monoclinic (P21/c) HfO2 with K on 6.25% of the cation sites and compensating vacancies on 4.69% of the O sites (stress-free, one quasi-random Hf30K2O61 cell) was studied in r2SCAN+rVV10, where its effective coordination number of K equals 5.1, its mean bond length of K equals 2.536 Å, its effective coordination number of Hf equals 6.4, its mean bond length of Hf equals 2.116 Å, its effective coordination number of O equals 3.3 and its mean bond length of O equals 2.119 Å.